Calculated properties

| Crystal | Method | Remark | Activation enthalpy at 298 K (one step, from separated reactants) [kJ/mol] | Gibbs energy of activation at 298 K and 1 bar (one step, from separated reactants) [kJ/mol] | Gibbs energy of activation at 500 K and 1 bar (one step, from separated reactants) [kJ/mol] | Gibbs energy of activation at 700 K and 1 bar (one step, from separated reactants) [kJ/mol] |
|---|---|---|---|---|---|---|
| gas-phase reaction TaH5 + H2S → TaH4(SH) + H2 | ωB97M-V//PBE0-D3(BJ) | not checked against measurements; the reactants first form a complex; the barrier from the reactants' complex may be much higher | -4.7 | 38 | 66 | 95 |